PTa [No. 187], (11-20) face, 16.4 Å film / PBEsol / average nearest-neighbor distance: 2.494 Å / film thickness (nucleus to nucleus): 14.87 Å / minimum distance between any two atoms: 2.444 Å
orthorhombic CMo₂, (001) face, 10.4 Å film / PBEsol / average nearest-neighbor distance: 2.070 Å / film thickness (nucleus to nucleus): 8.951 Å / minimum distance between any two atoms: 2.033 Å
CoMnNiPd [No. 25], (110) face, 8.5 Å film / PBEsol / average nearest-neighbor distance: 2.440 Å / film thickness (nucleus to nucleus): 6.627 Å / minimum distance between any two atoms: 2.384 Å
B₂CoMn [No. 31], (100) face, 9.0 Å film / PBEsol / average nearest-neighbor distance: 1.933 Å / film thickness (nucleus to nucleus): 7.580 Å / minimum distance between any two atoms: 1.774 Å
FeB-type LaSi [No. 62], (010) face, 4.0 Å film / PBE / average nearest-neighbor distance: 2.694 Å / film thickness (nucleus to nucleus): 2.135 Å / minimum distance between any two atoms: 2.377 Å
InP, (110)-oriented film, about 8 Å thick, with Ga for the outermost In / PBEsol / average nearest-neighbor distance: 2.502 Å / thickness d from the bottommost to the topmost atom: 5.837 Å / distance from a substituted site to the nearest host atom in the film: 2.426 Å
CoFeNi [No. 156], (11-20) face, 6.2 Å film / PBEsol / average nearest-neighbor distance: 2.366 Å / film thickness (nucleus to nucleus): 4.928 Å / minimum distance between any two atoms: 2.309 Å
GeS₃Se₃Sn₂ [No. 8], two-dimensional crystal, 2 layers / r²SCAN+rVV10 / average nearest-neighbor distance: 2.545 Å / thickness d from the bottommost to the topmost atom: 9.178 Å / avg. interlayer spacing: 6.098 Å